Calculated properties

## InGaP2 (Pna21)
an optimally tuned hybrid with spin-orbit coupling results
calculated band gap: 1.98 eV
measured: Ga0.5In0.5P (alloy, F-43m): band gap 1.9 eV (298 K, direct, random alloy (disordered Ga/In))

## NaN3 (I4/mcm)
DFT (r2SCAN) results
calculated minimum direct energy gap: 4.14 eV

## tetragonal sodium lithium phosphide NaLi5P2 (P4/mmm, no. 123)
r2SCAN+rVV10 results
modulus of rigidity (G): 38 GPa
modulus of elasticity in tension: 88 GPa

## CrTaO4 (P42/n)
r2SCAN+U results
crystal density: 6.08 g/cm^3
E_hull (compound itself excluded from the hull): 98 meV per atom

## orthorhombic O9 Pa2 Si2 (Pmmn, no. 59)
DFT (r2SCAN) results
magnetization M: 0.00 μ_B/atom

## rhombohedral sodium lithium aluminum fluoride Na11LiAl4F24 (R-3, no. 148), (2-1-13) face
DFT (r2SCAN) results
γ_surf: 0.64 J/m²

## monoclinic Cs2 S1 Te2 (Cc, no. 9)
DD-r2SCANH with spin-orbit coupling results
calculated band gap: 1.79 eV

## tetragonal zinc manganese iron nitride ZnMn4Fe3N8 (P-4m2, no. 115)
DFT (r2SCAN) results
mean atomic volume: 10.8 Å^3/atom

## ZrNb6 (R-3), (40-41) surface
DFT (r2SCAN) results
γ_surf: 2.18 J/m²

## hexagonal Ga4 S1 Se3 (P6_3/mmc, no. 194)
r2SCAN+rVV10 results
magnetization M: 0.00 μ_B/atom

## rhombohedral Ta6Zn7 intermetallic (R-3m, no. 166)
DFT (r2SCAN) results
enthalpy of formation: -0.15 eV atom⁻¹

## orthorhombic lithium titanium molybdenum oxide Li2Ti5Mo3O20 (Pnc2, no. 30)
r2SCANh results
calculated band gap: 2.40 eV